NiMgPr2O6 (P21/m, No. 11) / r2SCAN, harmonic / root-mean-square displacement of Ni along one axis at 298 K by r2SCAN 0.054 Å
CsAlO2 (P2/m) / r2SCAN0 / calculated least direct gap 7.12 eV / density 4.60 g/cm³ / energy above competing phases 80 meV/atom
Zn3CdB6O13 (R3m, No. 160) / r²SCAN / net moment 0.0 μB per atom
SnPdMg (Pnma, No. 62), (201) surface plane / r²SCAN / surface energy 1.0 J/m²
Co4Mn4SbAs3 (P-43m, No. 215) / r²SCAN / bulk modulus 115 GPa
CaLiN4 (P4/mmm, No. 123) / r²SCAN / root-mean-square Fermi velocity 4.17 10⁵ m/s
ordered Sn0.5Ge0.5Te (R3m, No. 160) / AMSET without the carriers' screening of phonons (r2SCAN's bands fitted to HSE06's, with spin-orbit coupling) / Seebeck coefficient with 10¹⁹ electrons per cm³ at 300 K by AMSET -190 μV/K / rate at which polar phonons scatter electrons in the pure crystal at 300 K 18.7 per ps / share of polar phonons in the pure crystal's scattering of electrons at 300 K 83 % / conductivity with 10¹⁹ electrons per cm³ at 300 K by AMSET 483 S/cm
TiPtCdCuO6 (P2221, No. 17), temperature: 300 / Boltzmann equation in r2SCAN+rVV10 / mean width of the phonons, as a share of their frequency, in r2SCAN with dispersion forces at 300 K 3.3 % / share of the lattice thermal conductivity that is tunnelling between modes at 300 K by the Boltzmann equation in r2SCAN 11.31 %
KAgAl2S4 (Pbca) / r2SCAN+rVV10 / volume 22 Å³ per atom
Rb2Si4O9 (P63/m, No. 176), (10-11) surface plane / r²SCAN (remark: perhaps lowered by a distortion) / surface energy 1.3 J/m²
AuRbO2 (Pmmm, No. 47), (210) surface plane / r²SCAN / surface energy 0.3 J/m²
SrThAsN (F-43m) / r2SCAN+rVV10 / energy of formation -1.5 eV per atom
rhombohedral CsGeCl3, carriers: holes / HSE06 / hole mass in HSE06, in the lightest direction 0.23 mₑ / hole mass in HSE06, in the heaviest direction 0.26 mₑ / assured density-of-states mass of the holes in HSE06 0.24 mₑ / complexity factor of the holes in HSE06 1.0 / assured complexity factor of the holes in HSE06 1.0 / least vertical distance from the holes' band to the next, near its edge, in HSE06 2.95 eV
Lu3S4 (Cmmm) / r²SCAN / spin polarisation of the current, negative for the minority spin 0.00 % / lowest plasma frequency of any direction 3.41 eV / highest plasma frequency of any direction 4.31 eV / resistivity times mean free path 25.4 10⁻¹⁶ Ω m² / resistivity times mean free path, along the best axis 22.7 10⁻¹⁶ Ω m² / resistivity times mean free path, along the worst axis 31.3 10⁻¹⁶ Ω m²
Ag2Pd2Lu (Cmmm, No. 65) / PBEsol / net moment 0.0 μB per atom
Ca2Sr (Immm, No. 71) / r²SCAN / spin polarisation of the current, negative for the minority spin 0.00 % / lowest plasma frequency of any direction 3.56 eV / highest plasma frequency of any direction 3.87 eV / resistivity times mean free path 17.4 10⁻¹⁶ Ω m² / resistivity times mean free path, along the best axis 16.0 10⁻¹⁶ Ω m² / resistivity times mean free path, along the worst axis 18.5 10⁻¹⁶ Ω m²
Cu2BaGe2O7 (Pnma, No. 62), temperature: 300 / Boltzmann equation in PET-OMat, on a structure that the potential relaxed and DFT didn't / share of the lattice thermal conductivity that is tunnelling between modes at 300 K by the Boltzmann equation in a learned potential 16.96 % / share of the heat-carrying phonons' scattering that is by four-phonon collisions at 300 K by the Boltzmann equation in a learned potential 9.7 % / free path beyond which half of the heat is carried at 300 K by the Boltzmann equation in a learned potential 24.1 nm / lattice thermal conductivity along a at 300 K by the Boltzmann equation in a learned potential 1.77 W/(m K) / lattice thermal conductivity along b at 300 K by the Boltzmann equation in a learned potential 2.50 W/(m K) / lattice thermal conductivity along c at 300 K by the Boltzmann equation in a learned potential 2.96 W/(m K)
Ta3RhAlScO6F12 (P-1, No. 2) / r2SCAN+rVV10 / calculated band gap 1.5 eV
In2Se3 (Cmc21, No. 36) / TASK / calculated excess of the least direct gap over the band gap in TASK 0.30 eV
Ta2Zr6Hf2O21 (Ima2, No. 46), (101) surface plane / r²SCAN / surface energy 1.7 J/m²
Al2MgSiN4 (I-42m, No. 121) / r²SCAN / lattice thermal conductivity in its best direction at 300 K by the Boltzmann equation in r2SCAN 125.68 W/(m K)
TaNbSe6 (Pm) / r2SCAN+rVV10, harmonic / lowest optical phonon at Γ (negative if imaginary) by r2SCAN 46 cm⁻¹ / highest phonon at Γ without the LO shift by r2SCAN 291 cm⁻¹ / lowest phonon among the waves that double the cell (negative if imaginary) by r2SCAN 14 cm⁻¹ / frequency of the most imaginary phonon by r2SCAN with dispersion forces (negative, or 0 if there is none) 0 cm⁻¹ / top of the phonon spectrum by r2SCAN 291 cm⁻¹ / mean phonon frequency by r2SCAN 159 cm⁻¹
Cu2PbO3 (Pmmn, No. 59) / r2SCAN+U+rVV10 / energy of formation -0.9 eV per atom
PdCu3Al8 (Pm-3m) / r²SCAN / shear modulus 56 GPa / Young's modulus 145 GPa